| formula | case | theory | remark | result |
|---|---|---|---|---|
| gas-phase reaction Zr(NMe2)3(OtBu) → Zr(NMe2)2(OtBu) + NMe2 | - | ωB97M(2)//PBE0-D3(BJ) | not checked against measurements | bond dissociation enthalpy (BDE) at 298 K 369.5 kJ/mol |
| β-N4Si3 | C_Si–B_Si pair, charge +1, Cs symmetry, local vibrational mode: the 2nd highest of 4 found about its light atoms | r²SCAN | further local modes may be missing | vibrational frequency in the harmonic approximation 1216 cm⁻¹; harmonic LVM frequency (defect carbon as ¹³C instead of ¹²C) 1187 cm⁻¹ |